First-principles data

compound & system & method & remark & result \\
\hline
heavily carbon-doped GaAlAs$_2$ (P-4m2) with 6.25% arsenic-site substitution (1.4×10²¹ cm⁻³) & ordered-alloy model without spin-orbit coupling, periodic arrangement of neutral dopant atoms, undoped bulk r2SCAN cell dimensions & TASK on r²SCAN geometries & not checked against measurements & energy of the conduction valley at Γ relative to the band edge (undoped host) 0.159 eV; change on doping in the energy of the conduction valley at Γ relative to the band edge -0.104 eV; energy of the conduction valley at 0.94 of the way from Γ to M relative to the band edge (undoped host) 0.352 eV; change on doping in the energy of the conduction valley at 0.94 of the way from Γ to M relative to the band edge 0.043 eV \\
heavily zinc-doped GaAlAs$_2$ (P-4m2) with 12.5% aluminum-site substitution (1.4×10²¹ cm⁻³) & ordered-alloy model without spin-orbit coupling, periodic arrangement of neutral dopant atoms, undoped bulk r2SCAN cell dimensions & HSE06 on r²SCAN geometries & not checked against measurements & energy of the conduction valley at Γ relative to the band edge (undoped host) 0.049 eV; change on doping in the energy of the conduction valley at Γ relative to the band edge -0.017 eV; energy of the conduction valley at 0.94 of the way from Γ to M relative to the band edge (undoped host) 0.254 eV; change on doping in the energy of the conduction valley at 0.94 of the way from Γ to M relative to the band edge 0.041 eV \\
heavily beryllium-doped GaAlAs$_2$ (P-4m2) with 12.5% aluminum-site substitution (1.4×10²¹ cm⁻³) & ordered-alloy model without spin-orbit coupling, periodic arrangement of neutral dopant atoms, undoped bulk r2SCAN cell dimensions & TASK on r²SCAN geometries & not checked against measurements & energy of the conduction valley at Γ relative to the band edge (undoped host) 0.159 eV; change on doping in the energy of the conduction valley at Γ relative to the band edge 0.012 eV; energy of the conduction valley at 0.94 of the way from Γ to M relative to the band edge (undoped host) 0.352 eV; change on doping in the energy of the conduction valley at 0.94 of the way from Γ to M relative to the band edge 0.025 eV \\
Ge (Fd-3m) doped with 1.56 at.% substitutional Zn (6.8×10²⁰ cm⁻³) & periodic neutral impurities, r2SCAN lattice of the undoped host, spin-orbit coupling neglected, conduction band minimum taken at the L point & HSE06 on r²SCAN geometries & not checked against measurements & energy of the conduction valley at Γ relative to the band edge (undoped host) -0.043 eV; change on doping in the energy of the conduction valley at Γ relative to the band edge 0.027 eV; energy of the conduction valley at 0.81 of the way from Γ to X relative to the band edge (undoped host) 0.323 eV; change on doping in the energy of the conduction valley at 0.81 of the way from Γ to X relative to the band edge -0.009 eV \\